First-principles data

At the HSE06 level, monoclinic Ca2W3O8 [Cm, monoclinic] shows a calculated bandgap energy of 2.00 eV. At the r²SCAN level, monoclinic ZnGeAsP [Cc, monoclinic] shows a calculated bandgap energy of 1.16 eV.